DFT results

PdCuSe3 in P21/m | DFT-r2SCAN | Cu 3d projected DOS at the Fermi level (states/eV per Cu atom): 0.30 | Pd 4d projected DOS at the Fermi level (states/eV per Pd atom): 0.24 | Se 4p projected DOS at the Fermi level (states/eV per Se atom): 0.41
OsZrP in P-62m | DFT-r2SCAN | Zr 4d projected DOS at the Fermi level (states/eV per Zr atom): 0.86 | Os 5d projected DOS at the Fermi level (states/eV per Os atom): 0.78 | P 3p projected DOS at the Fermi level (states/eV per P atom): 0.19